PBEsol on HSE06 geometries gives La on Hf's site next to Ta on Hf's site in monoclinic HfO2 (space group P21/c) (charge +1, spin 1/2, about C1 symmetry, nucleus: Hf with 7 O at 2.00 to 2.42 Å, 2.09 Å from the atom with the most spin) a net spin within the atom's Voronoi cell of -0.009 electrons.

rev-vdW-DF2 predicts that the band of the Si-O stretch of O bonded to La and Si (mixed with the antisymmetric Si-O stretch of O bonded to La and two Si; one mode per cell) at the reacting site before the step La-O-H* + Hf(NMe2)4 → La-O-Hf(NMe2)3* + HNMe2 (earlier: LaCp3 binds at O-H and loses Cp as CpH, then H2O replaces the grafted group's Cp with OH, releasing CpH (twice)) on α-cristobalite SiO2(101) with 4.9 single silanols per nm² (1.6 nm² cell) (remark: not checked against measurements; other bonds also changed, which the equation doesn't show) has a per-cell infrared absorption intensity for light polarized normal to the surface of 48 km/mol.